Simulation summary

PBEsol on HSE06 geometries gives a Si dangling bond (backed by two O and one Si) with P in place of the Si (charge 0; 1.5 Å into the amorphous SiO2 from the interface; nearest its centre are P at 0.0 Å, O at 1.6 Å and O at 1.6 Å) in a stack of SiO2 on Si(110) (remark: atoms' shifts narrowly missed their lab check; one small model of the interface) a mean initial-state O 1s core-level shift (CLS) in binding energy due to the defect for 2 atoms at 1.6 Å from its centre of 0.49 eV, an initial-state shift in the 2p binding energy of one silicon atom caused by the defect centered 2.3 Å away of 0.12 eV, a mean initial-state Si 2p core-level shift (CLS) in binding energy due to the defect for 2 atoms at 3.1 Å from its centre of 0.18 eV, a mean initial-state O 1s core-level shift (CLS) in binding energy due to the defect for 2 atoms at 3.5 Å from its centre of -0.01 eV, an initial-state shift in the 2p binding energy of one silicon atom caused by the defect centered 3.5 Å away of 0.00 eV and an initial-state shift in the 2p binding energy of one silicon atom caused by the defect centered 3.6 Å away of 0.00 eV. PBEsol on HSE06 geometries gives an O vacancy with added 2 H (charge +4; 6.8 Å into the amorphous In3GaZn2O8 from the interface; nearest its centre are O at 1.4 Å, In at 2.0 Å and In at 2.0 Å) in a stack of amorphous In3GaZn2O8 with an amorphous Al2O3 overlayer (remark: atoms' shifts narrowly missed their lab check; one small model of the interface; includes a wider rearrangement of the stack; an unsure alignment; the passivant doesn't stay bonded at the defect; the defect has rebonded away from its first site) an initial-state shift in the 1s binding energy of one oxygen atom caused by the defect centered 3.9 Å away of 0.46 eV, an initial-state shift in the 2p binding energy of one zinc atom caused by the defect centered 4.0 Å away of 0.58 eV, a defect-induced In 3d core-level binding energy shift (initial-state approximation, single atom at 4.5 Å from the defect centre, lower-valued of 2 groups there) of 0.27 eV, a defect-induced ΔE_B(In 3d) (initial state, one atom 4.5 Å from the defect center, higher of 2 distinct values there) of 0.50 eV, an initial-state shift in the 1s binding energy of one oxygen atom caused by the defect centered 4.5 Å away of -0.17 eV and an initial-state shift in the 3d binding energy of one indium atom caused by the defect centered 4.7 Å away of 0.51 eV.